crystal	symmetry	case	theory	remark	result
gas-phase abstraction reaction of Cl atoms with Nb(CH$_{3}$)$_{3}$Cl$_{2}$ to give Nb(CH$_{2}$)(CH$_{3}$)$_{2}$Cl$_{2}$ and HCl	-	-	ωB97M-V//ωB97X-D3(BJ)	this method missed its lab check on transition metals' reaction enthalpies; a species has a lower, rearranged form	enthalpy change of the reaction at 298 K -26.0 kJ mol⁻¹; ΔG$_{r}$ at 1 bar and 100 °C -39.4 kJ mol⁻¹; ΔG$_{r}$ at 1 bar and 200 °C -43.4 kJ mol⁻¹; ΔG$_{r}$ at 1 bar and 300 °C -47.5 kJ mol⁻¹; ΔG$_{r}$ at 1 bar and 400 °C -51.6 kJ mol⁻¹
diamond cubic Si	Fd$\bar{3}$m	substitutional S atom adjacent to a substitutional Se atom ($\mathrm{S_{Si}}$–$\mathrm{Se_{Si}}$), charge +1, spin 1/2, about C3v symmetry, nucleus: Si with 1 S at 2.29 Å and 3 Si at 2.33 to 2.36 Å, with the most spin, mean of 3 alike	r2SCAN on HSE06 geometries	probably depends on the cell's size; sensitive to the k-mesh	net unpaired spin inside the atomic Voronoi polyhedron 0.058 electrons
cubic Ir	Fm$\bar{3}$m	cleavage fracture on a (111) plane decorated with Si_Ir substitutional defects, 3.91 Si per nm² or 1 per 4 primitive cells of the plane, neutral cell, cut between atomic planes 2.22 Å apart	DFT-r2SCAN	-	traction at a rigid opening displacement of 0.25 Å 34.5 GPa; traction at a rigid opening displacement of 0.45 Å 39.3 GPa; traction at a rigid opening displacement of 0.65 Å 35.7 GPa; traction at a rigid opening displacement of 0.9 Å 27.9 GPa; traction at a rigid opening displacement of 1.4 Å 14.3 GPa; traction at a rigid opening displacement of 2.2 Å 4.11 GPa
4H-SiC	P6$_{3}$mc	Ga substitutional on Si adjacent to a Mg substitutional on Si ($\mathrm{Ga_{Si}}$–$\mathrm{Mg_{Si}}$), 4H polytype, charge 0, spin 3/2, on the hexagonal site of Si and the quasi-cubic site of Si, about Cs symmetry, nucleus: C with 2 Si at 1.82 Å, 1 Ga at 1.99 Å and 1 Mg at 2.08 Å, with the most spin	PBEsol on HSE06 geometries	-	A$_{iso}$(¹³C) 9.95 MHz; dipolar ¹³C hyperfine coupling constant T (A∥ = a$_{iso}$ + 2T) 12.1 MHz; net unpaired spin inside the atomic Voronoi polyhedron 0.458 electrons